Compound  Space group  System  Functional  Remark  Result
thermal ALD recipe for NiAl that doses Ni(Me-amd)2 and then Al(CH3)3 onto the Al-terminated NiAl(100) substrate  -  doses: 10 Pa for 2 s then 100 Pa for 10 s, with 5 s purges, Me-amd: N,N'-dimethylacetamidinate  a mean-field microkinetic model on RPBE//rev-vdW-DF2 (worse than guessing on published processes)  this model missed its lab check; growth from the precursor alone may be false; the precursor already loosens a ligand as it lands; the model has no sink for the precursor's carbon, so any that stays limits growth; no growth of NiAl, with solid C favoured; that may be false, as this functional puts deposition too far uphill; not yet steady; a gap in growth may be false, as a full layer can jam in the model  net Al growth per cycle (200 °C) 0.066 atoms/nm²; net Ni growth per cycle (200 °C) 0.065 atoms/nm²
wurtzite AlN  P6_3mc  Os substituting for Al, charge +2, spin 1/2, about Cs symmetry, nucleus: Al with 4 N at 1.85 to 1.97 Å, 3.15 Å from the atom with the most spin, mean of 2 alike  DD-PBE0 on HSE06 geometries  the isotropic part lacks core polarization  isotropic ²⁷Al hyperfine coupling a 13.0 MHz; axial ²⁷Al hyperfine coupling b (A∥ = a + 2b) 2.21 MHz
diamond cubic Si  -  substitutional Ba, charge state +1, 1 unpaired electron, off-center Ba  r²SCAN  rough, as an atom is too loosely held to be harmonic  stretching force constant between Ba and Si (the 2 nearest Si among the neighbors of Ba and of its starting site) 3.9 eV/Å²; stretching force constant between Ba and Si (the 3rd nearest Si among the neighbors of Ba and of its starting site) 3.4 eV/Å²; stretching force constant between Ba and Si (the 4th nearest Si among the neighbors of Ba and of its starting site) 3.1 eV/Å²
gas-phase dissociation SeCl(NHtBu) → Se(NHtBu) + Cl  -  -  B2GP-PLYP-D3(BJ)//ωB97X-D3(BJ)  not checked against measurements  bond dissociation energy at 0 K 2.48 eV
reaction Ru(Me-amd)2(CO)2* → Ru(Me-amd)2(CO)* + CO* on Ru/Si-terminated CsCl-type RuSi(110)  -  Me-amd: N,N'-dimethylacetamidinate  rev-vdW-DF2  this method puts whole depositions too far uphill  reaction energy (each species adsorbed separately) -2.53 eV
splitting of Si(CH3)F2–OSiH3 (a cluster mimicking low-k organosilica) at the Si–O bond by H3PO4 under aqueous conditions  -  1 M etchant, 3 more waters treated explicitly, associative channel  r2SCAN-D4/SMD//B3LYP-D4  this method missed its lab check  Gibbs energy of the reactant complex relative to the separated reactants (25 °C) 29.7 kJ/mol; Gibbs energy of the first transition state relative to the separated reactants (Si-O forms, 25 °C) 51.6 kJ/mol; Gibbs energy of the first intermediate relative to the separated reactants (adduct, 25 °C) 44.4 kJ/mol; Gibbs energy of the second transition state relative to the separated reactants (H transfer, 25 °C) 56.3 kJ/mol; Gibbs energy of the second intermediate relative to the separated reactants (adduct, 25 °C) 57.5 kJ/mol; Gibbs energy of the product complex relative to the separated reactants (25 °C) 29.1 kJ/mol
TaN  P-6m2  Sb(i) diffusion  optB86b-vdW on r2SCAN geometries  not checked against measurements  migration barrier (within the (001) plane) 4.72 eV; upper bound on the migration barrier (in all three dimensions) 6.06 eV; solution energy at the highest saddle (against bulk Sb) 18.98 eV; energy of the true interstitial above the lowest form, where it takes a host atom's site 2.95 eV; migration barrier as a true interstitial, never resting on a host atom's site 2.31 eV
InP  F-43m  cleavage fracture on (111) planes, split across an interplanar gap of 2.56 Å, exposing indium on one face and phosphorus on the opposite face  r²SCAN  -  traction (at a rigid opening of 0.15 Å) 8.44 GPa; traction (at a rigid opening of 0.3 Å) 13.0 GPa; traction (at a rigid opening of 0.45 Å) 15.1 GPa; traction (at a rigid opening of 0.6 Å) 15.7 GPa; traction (at a rigid opening of 0.8 Å) 15.3 GPa; traction (at a rigid opening of 1.05 Å) 13.6 GPa
gas-phase ligand exchange Ir(CH2CHCHCH2)Cp + Al(CH3)3 → Ir(CH2CHCHCH2)(CH3) + Al(CH3)2Cp  -  -  ωB97X-D3(BJ)  -  Ir-C distance (new bond in the first product) 2.04 Å; Ir-C Mayer bond order (new bond in the first product) 0.96; Hirshfeld charge on the Ir in the first product 0.18 e; Al-C distance (new bond in the second product) 2.26 Å; Al-C Mayer bond order (new bond in the second product) 1.88; Hirshfeld charge on the Al in the second product 0.50 e
oxygen vacancy in amorphous In–Ga–O (In:Ga = 1:5)  -  simulation cell of 180 atoms, sample ID 6  DD-PBE0 + transition-state theory with r2SCAN prefactors  a learned potential made the glass; not checked against measurements; corrected for the glass's own relaxation  log10 of the diffusivity's Arrhenius prefactor in cm²/s (charge +2, 100 to 400 °C) -0.7
SiH2I2 adsorbed on Si-terminated TaSi2(10-12) precovered with 15.7 F per nm²  -  1.53 nm² cell  RPBE//rev-vdW-DF2  the same calculation in rev-vdW-DF2 missed its lab check on clean surfaces; the surface itself rearranges; it may split as it lands; an adsorbed state may be short-lived; the layer has a lower arrangement that the search missed; the search may have missed a lower arrangement of the layer; may include a further rebuilding of the surface; it binds differently on the clean surface  change in adsorption energy from the clean surface (positive if weaker) 0.18 eV
gallium zinc oxide (amorphous, 2 Ga per 1 Zn)  -  Ga atom (bonded to 4 O; 3.52 Å from the defect) at an O vacancy (charge 0; the missing O was bonded to 2 Ga and 1 Zn; nearest metals Ga at 1.4 Å, Ga at 1.7 Å, Zn at 2.3 Å, Ga at 3.1 Å and Ga at 3.1 Å)  LAK on r2SCAN geometries  such values missed their lab check; a learned potential made the glass  quadrupole coupling C_Q of ⁷¹Ga 25.5 MHz
aminated monoclinic HfO2(001), with 3.8 bridging NH2 and 3.8 bridging OH per nm²  -  surface O atom (bonded to H and 2 Hf; accepting an H bond from O, donating an H bond to O; 0.4 Å below the adsorbate-free surface's top heavy atom) beside reacted hexafluoroacetylacetone (enol) (split into C5HF6O2 (on Hf) and H (on O)), coverage 0.95 per nm²  PBEsol ΔSCF on r2SCAN+rVV10 geometries  its lab check passed, but had no case like this; the surface is metastable, as it has a lower form; other products may be lower  core-level O 1s binding energy (from the vacuum level of the adsorbate-free surface, calibrated to one measured line) 535.93 eV; core-level O 1s binding-energy shift (relative to the substrate's own line) 1.11 eV
hydrogen interstitial (H_i) in a-In-Ga-Zn-O with In:Ga:Zn = 2:1:2  -  simulation cell of 161 atoms, sample ID 6  DD-PBE0 + transition-state theory with r2SCAN prefactors  a learned potential made the glass; the activation energy is too high, to judge by measurements  log10 of the defect's diffusivity in cm²/s (charge +1, at 100 °C) -17.6; log10 of the defect's diffusivity in cm²/s (charge +1, at 200 °C) -14.2; log10 of the defect's diffusivity in cm²/s (charge +1, at 300 °C) -12.0; log10 of the defect's diffusivity in cm²/s (charge +1, at 400 °C) -10.5
wurtzite GaN  P6_3mc  O substituting for N adjacent to the F interstitial, charge 0, Cs symmetry, local vibrational mode: the 2nd highest of 5, mostly of atoms other than the defect's O and F  HSE06 at r2SCAN's lattice  may lie within the host's longitudinal optical band  harmonic wavenumber (72-site cell, one k-point) 752 cm-1
GaAs(110), clean surface  -  band of the antisymmetric C-H stretch of CH3 bonded to N (the lower in wavenumber of 2 such; 2 modes per cell) at the reacting site after the step SiMe3(NMe2) → SiMe3* + NMe2*, supercell cross-section 1.4 nm²  rev-vdW-DF2  not checked against measurements; the product may have lower forms  infrared intensity (per cell, field normal to the surface) 69 km/mol
monoclinic ZrO2  P21/c  Ge on Zr's site next to Y on Zr's site, in its lowest form at each charge  HSE  not checked against measurements  relaxation volume (charge -1, Fermi level at the valence band top) 2.2 Å³; relaxation volume (charge -1, Fermi level at the conduction band bottom) 2.8 Å³; slope of the formation energy with tensile biaxial strain in the (001) plane (charge -1, Fermi level at the valence band top) 35 meV/%; slope of the formation energy with tensile strain under uniaxial stress along [100] (charge -1, Fermi level at the valence band top) -43 meV/%
Al3Ti  I4/mmm  free-standing 0.86 nm diameter [110] nanowire, D022 structure, 20 atoms per repeat, as Al15Ti5, 300 K, current along the wire  r²SCAN  not checked against measurements; magnetic here, unlike the bulk, perhaps spuriously; a lower magnetic state may have been missed  ballistic conductance 2.55 G₀; ballistic conductance per cross-sectional area 0.342 ×10¹⁵ S/m²; ratio to the bulk's ballistic conductance per area 0.693; ratio to the bulk's conductivity (at the same constant relaxation time) 0.419; share of the ballistic conductance in the majority spin channel 49 %
pristine Mo(110) slab  -  band of the symmetric N-C stretch of CH3 bonded to N (one mode per cell) at the reacting site before the step NMe2* → MeN=CH2* + H* (earlier: NMe2 is adsorbed alone), supercell cross-section 1.1 nm²  rev-vdW-DF2  -  mean length of the stretching bonds 1.474 Å
H_i near the SiO2/Si0.75Ge0.25(110) interface, Si0.75Ge0.25 coherently strained to Si  -  depth of 0.4 Å in amorphous SiO2 from interface 1, 1 Si neighbor(s) in charge state +1, 1 Si neighbor(s) in charge state -1  HSE  one site in one model; its rebonding leaves an atom further out short of a bond; this method missed its lab check; includes rebonding  mass-weighted displacement ΔQ between the charge states (+1/-1) 12.3 amu^½ Å
AlTiN2  I4_1/amd  bromine trapped by the nitrogen vacancy, Br surrounded by 3 Al, 3 Ti and 10 N  r²SCAN  rough, from a coarse k-mesh  relaxation volume 17.0 Å³
third transition state of H2F3⁻ attack on the silicon nitride model cluster Si(NH2)(OH)2-N(SiH3)2 in aqueous solution (Si–N cleavage pathway)  -  3 further explicit waters, etchant at 1 mol/L, associative path; at this point: 2 H transfers  B3LYP-D4/C-PCM  -  Si-N distance (bond to the leaving group) 1.929 Å; magnitude of the imaginary frequency 1022 cm-1
cubic BN  -  C substituting for B adjacent to the H interstitial, 0 charge state, C_3v configuration  RPBE at r2SCAN's lattice  -  bond length C-H (at the defect) 1.086 Å
N dangling bond (backed by two Si) with added F near the interface of Si3N4 on the polar faces of Al0.25Ga0.75N  -  3.3 Å inside a-Si3N4, from interface 1, the metal face (0001) of Al0.25Ga0.75N against Si3N4  HSE  one site in one model  net spin moment (charge state 0) 0.00 μB; length of the F atom's shortest bond, to N (charge state 0) 1.437 Å; intrinsic atomic orbital (IAO) charge of the F atom (charge state 0) -0.25 e
diamond-cubic Ge  Fd-3m  substitutional B adjacent to substitutional N, at the measured lattice, charge 0, C3v symmetry, local vibrational mode: the 3rd highest of 3  r²SCAN  -  isotope shift of the harmonic wavenumber (¹⁰B in place of ¹¹B at the defect's B) 15.1 cm-1
interstitial O near the Si(110)/SiO2 interface  -  3.2 Å into the amorphous SiO2 from interface 1, bonded to 2 Si at charge 0, bonded to 1 H + 1 Si at charge -2, Fermi level at the VBM of Si, against O2 molecules  HSE  one site in one model; its rebonding leaves an atom further out short of a bond; not checked against measurements  formation energy (charge -1) -0.33 eV
cubic Y2O3  Ia-3  Al on Y's site next to Hf on Y's site, charge +1, on the Y site with 6 O at 2.25 to 2.33 Å and the Y site with 6 O at 2.28 Å, atom: Hf with 6 O at 2.02 to 2.19 Å, part of the defect  HSE06 ΔSCF on r2SCAN geometries  such values missed their lab check, which had only other elements; the frozen core may make Hf's shifts 10 to 20% too large  core-level Hf 4f binding-energy shift (relative to Hf on Y's site at charge +1) -0.50 eV
shorted FeCAP made of (111)-oriented Pca21 ZrO2 and Ru(0001) electrodes  -  8 cation monolayers, misfit taken up by straining the hcp Ru, atomically abrupt interfaces, no domain walls, polarization referred to the cubic fluorite structure  PBEsol on r2SCAN+rVV10 geometries  not checked against measurements  out-of-plane electric field in the film (negative if it opposes the polarization) 1.1 MV/cm
8.2 Br atoms nm⁻² on initially bare Si0.5Ge0.5(100) with p(2×2) buckled dimers  -  removal of one surface atom as GeBr4(g), 1.23 nm^2 surface supercell  rev-vdW-DF2//r2SCAN+rVV10  not checked against measurements; a rebuilt layer, which a real surface needn't reach; an upper bound; one random arrangement of the alloy  removal energy (at the easiest site found, with any ligands taken from the surface) 4.35 eV
β-Si3N4 (0001) surface with NH2 and NH densities of 6.0 and 6.0 nm⁻², respectively  -  reaction N-SiH2(NEt2)* + NH2 → N-SiH2(NH2)* + NEt2 (ligand's substitution by a radical; following N-H* + SiH2(NEt2)2 → N-SiH2(NEt2)* + HNEt2; the grafted Si is bonded to one NH of the surface), periodic surface cell, 1.50 nm²  RPBE//r2SCAN+rVV10  not checked against measurements  reaction energy (from the separated reactants to the separated products) -1.09 eV; reaction energy (from the separated reactants to the adsorbed products, before desorption) -0.63 eV; desorption energy of the gaseous product -0.46 eV
a-InGaZnO4  -  Ga atom (neighbours O at 1.88, 1.93, 1.93 and 1.94 Å; H at 1.68 Å; nearest metal Ga at 3.05 Å; 1.68 Å from the defect) at an O vacancy holding one H (charge -1; as H on metal; the missing O was bonded to 1 In, 2 Ga and 1 Zn; nearest metals Zn at 1.9 Å, Ga at 1.9 Å, In at 2.5 Å, Ga at 2.9 Å and Ga at 3.1 Å)  r2SCAN ΔSCF  not checked against measurements; a learned potential made the glass; it may ionize in a larger cell; metals trap two of the electrons, and in HSE06 such forms are almost never as stable as charge +1; includes a lasting rearrangement of the glass; without the cell's charged background, about 0.2 eV higher per unit of positive charge  core-level Ga 2p binding-energy shift (relative to its element's mean in the defect-free film) 0.08 eV
the gas-phase ligand exchange SiH3N(CH3)2 + Ga(CH3)3 → SiH2(CH3)(N(CH3)2) + GaH(CH3)2  -  -  ωB97X-D3(BJ)  -  activation entropy at 298 K and 1 bar (from separated reactants, singlet path) -198.0 J/(mol K); zero-point contribution to the activation enthalpy (from separated reactants, singlet path) 13.4 kJ/mol